Computed values

Task: estimate the ωB97X-D3(BJ) result for the transition state of the gas-phase silylation Ir(acac)(cod) + SiH4 → Ir(SiH3)(cod) + Hacac (singlet path, step 1 of 2; Hacac: acetylacetone (enol), acac: acetylacetonate, cod: 1,5-cyclooctadiene).
Answer: r(H–O) for the bond made in the reaction 2.41 angstrom and H–O Mayer BO (bond made in the reaction) 0.00

Task: estimate the ωB97X-D3(BJ) result for the gas-phase reaction H2O + cyclo[NHSiH2NHSiH2] → NH2SiH2NHSiH2OH (second reactant: a molecular model of a silazane ring of two Si; surface modeled: silicon nitride).
Answer: distance in the product between the formerly bonded H and O atoms 3.53 angstrom, Mayer bond index for the cleaved H-O bond in the product 0.00, newly formed H–N bond distance in the product 1.01 angstrom, Mayer bond order of the product's new hydrogen–nitrogen bond 0.95, newly formed Si–O bond distance in the product 1.64 angstrom and Mayer bond order of the product's new silicon–oxygen bond 1.21

Task: estimate the ωB97X-D3(BJ) result for the reactant complex of the gas-phase reaction Si(CH3)3(OCH3) + Si(OH)(NH2)3 → Si(CH3)3(OSi(NH2)3) + CH3OH (singlet; second reactant: a molecular model of a silanol on nitride; surface modeled: silicon nitride).
Answer: r(H–O) for the bond made in the reaction 1.85 angstrom and H–O Mayer BO (bond made in the reaction) 0.05

Q: What does ωB97X-D3(BJ) give for the transition state of the gas-phase reaction Hf(CH3O)(MeCp)2(CH3) + Si(OH)(NH2)3 → Hf(OSi(NH2)3)(MeCp)2(CH3) + CH3OH (singlet path; second reactant: a molecular model of a silanol on nitride; surface modeled: silicon nitride)?
A: The forming H–O bond length is 1.21 angstrom and the Mayer bond index for the forming H-O bond is 0.41.

Task: estimate the ωB97X-D3(BJ) result for the gas-phase reaction Mo(cyclo[CH2CHCHCHCHCHCH])(CO)2 + Si(OH)2(OSiH3)2 → MoH(cyclo[CH2CHCHCHCHCHCH])(OSi(OH)(OSiH3)2)(CO)2 (second reactant: a molecular model of a geminal silanol; surface modeled: silica).
Answer: distance in the product between the formerly bonded H and O atoms 3.52 angstrom, Mayer bond index for the cleaved H-O bond in the product 0.00, newly formed Mo–H bond distance in the product 1.68 angstrom, Mayer bond order of the product's new molybdenum–hydrogen bond 0.80, newly formed Mo–O bond distance in the product 2.09 angstrom and Mayer bond order of the product's new molybdenum–oxygen bond 0.61

Q: What does ωB97X-D3(BJ) give for the transition state of the gas-phase protolysis Rh(C2H4)2(acac) + HCOOH → Rh(C2H4)2(HCOO) + Hacac (singlet path; Hacac: acetylacetone (enol), acac: acetylacetonate)?
A: The forming H–O bond length is 1.21 angstrom and the Mayer bond index for the forming H-O bond is 0.49.

Q: What does ωB97X-D3(BJ) give for the reactant complex of the gas-phase reaction Mo(CO)5 + SiF(OH)(OSiH3)2 → MoH(OSiF(OSiH3)2)(CO)5 (singlet; second reactant: a molecular model of a silanol beside a fluoride; surface modeled: silica)?
A: The r(H–O) of the scissile bond is 0.96 angstrom, the hydrogen-oxygen bond order from Mayer analysis for the bond that the reaction breaks is 0.91, the r(Mo–H) for the bond made in the reaction is 2.90 angstrom, the Mo–H Mayer BO (bond made in the reaction) is 0.00, the r(Mo–O) for the bond made in the reaction is 2.34 angstrom and the Mo–O Mayer BO (bond made in the reaction) is 0.17.

Q: What does ωB97X-D3(BJ) give for the transition state for H₂O + Si(OCH₃)(OSiH₃)₃ → Si(OH)(OSiH₃)₃ + CH₃OH in the gas phase (singlet path; second reactant: a molecular model of a methoxy group; surface modeled: silica)?
A: The breaking H–O bond length is 1.00 angstrom, the Mayer bond order (MBO) of the H–O bond being broken is 0.88, the breaking C–O bond length is 2.39 angstrom, the Mayer bond order (MBO) of the C–O bond being broken is 0.13, the forming H–O bond length is 4.13 angstrom and the Mayer bond index for the forming H-O bond is 0.00.